BLYP gives a neutral Sb vacancy in Ca4Sb2S (I-42d) (28-atom cell, from the pure elements) (remark: doubtful: it includes the strain energy of another functional's geometry) an energy of formation of 3.51 eV.

HSE06 gives the (110) surface of B2 ScIr (Pm-3m) (11.3 Å film) a calculated Eg of 0.00 eV.

MACE-MPA-0 (machine-learned potential) gives the (110) facet of orthorhombic Ru4Ni (Immm) (8.6 Å thick film) an E_surf of 2.21 J/m^2.

HSE06 predicts that Co substituting for Ge in orthorhombic MgGeN2 (Pna21) (1 in 8) has a lattice parameter a of 5.508 Å, a b-axis length of 6.592 Å, a cell parameter along the c axis of 5.166 Å, an average nearest-neighbor distance at the 4-coordinate dopant site of 1.880 Å and a relative variation of the volume per atom of 0.217 %.